Simulation summary

## α-quartz silica, C_{O}-Ge_{Si} pair, charge -1, spin 1/2, about C1 symmetry, nucleus: O with 1 Si at 1.59 Å and 1 Ge at 1.78 Å, 3.01 Å from the atom with the most spin
DD-PBE0 on HSE06 geometries results
isotropic part of the ¹⁷O hyperfine tensor: -15.2 MHz
electron–nuclear dipolar coupling constant T for ¹⁷O (A∥ = A_iso + 2T): -2.93 MHz
quadrupolar coupling constant χ of oxygen-17: -5.79 MHz
atomic spin population (Voronoi partitioning): 0.018 electrons

## monoclinic HfO2 [P21/c], Ni on Hf's site, charge +1, spin 1/2, about C1 symmetry, nucleus: O with 1 Ni at 1.87 Å and 3 Hf at 2.18 to 2.31 Å, 3.82 Å from the atom with the most spin
r2SCAN on HSE06 geometries results
remark: a lower, rearranged state exists; the ground state is unsure; in a test radical the isotropic part was over 25% off the all-electron value
isotropic part of the ¹⁷O hyperfine tensor: 5.48 MHz
electron–nuclear dipolar coupling constant T for ¹⁷O (A∥ = A_iso + 2T): 2.82 MHz